Relaxed structures from a DFT study of the gas-phase protolysis Al(C2H5)(NH2)2 + NH3 → Al(NH2)3 + C2H6

They can include metastable forms and fragments. Learned potentials proposed many of the starting structures.

The reactants' complex (1 Al, 2 C, 12 H and 3 N atoms, singlet), relaxed in ωB97X-D3(BJ):
18
pbc="F F F"
Al -0.603 -0.357 0.231
C 0.557 -0.382 -1.365
H 0.533 -1.388 -1.821
H 0.154 0.295 -2.144
C 2.015 -0.003 -1.056
H 2.1 1.008 -0.614
H 2.67 -0.008 -1.946
H 2.465 -0.696 -0.325
N 0.038 -1.002 1.808
H 1.019 -1.199 1.949
H -0.495 -1.651 2.369
N -2.396 -0.555 0.001
H -2.997 -0.967 0.701
H -2.791 -0.748 -0.908
N -0.552 1.668 0.7
H -0.351 1.722 1.694
H 0.121 2.235 0.195
H -1.487 2.026 0.53
